SevenNet-l3i5+D3(BJ) (machine-learned potential) run on CaClI (C2/m), +3% uniaxial strain along [001] finished: strain energy per atom = 2.502 meV per atom, uniaxial tensile stress (negative in compression) = 0.793 GPa
r²SCAN run on tetragonal Ga3BP4 (P-4m2, #115), +0.75% biaxial strain in the (001) plane finished: strain energy per atom = 1.149 meV per atom, mean in-plane stress σ∥ (positive = tensile) = 1.345 GPa
PET-OMat-S (machine-learned potential) run on trigonal Os3As2 (P-3m1, #164), +1.5% shear strain between [0001] and [11-20] finished: strain energy per atom = 0.755 meV per atom, shear component of the stress tensor = 1.020 GPa
GGA-PBEsol run on Zn2GeTe4 (I-42m), +0.75% uniaxial strain along [100] finished: strain energy per atom = 0.168 meV per atom, uniaxial tensile stress (negative in compression) = 0.242 GPa
GGA-PBEsol run on Cd3Hg2S4Te (Imm2), +1.5% biaxial strain in the (100) plane finished: strain energy per atom = 3.093 meV per atom, mean in-plane stress σ∥ (positive = tensile) = 1.198 GPa
MS-PBEl run on rhombohedral MgCdSSe (R3m, #160), +1.5% biaxial strain in the (0001) plane finished: strain energy per atom = 3.047 meV per atom, mean in-plane stress σ∥ (positive = tensile) = 1.329 GPa
GFN1-xTB (tight binding) run on tetragonal Si3Ge2Sn (I-4m2, #119), -3.6% uniaxial strain along [001], other dimensions held finished: strain energy per atom = 11.27 meV per atom, uniaxial tensile stress (negative in compression) = -4.222 GPa
PET-OMat-S (machine-learned potential) run on trigonal ordered In0.25Ga0.75P (P3m1, #156), -3.6% biaxial strain in the (10-10) plane, other dimensions held finished: strain energy per atom = 33.66 meV per atom, mean in-plane stress σ∥ (positive = tensile) = -7.254 GPa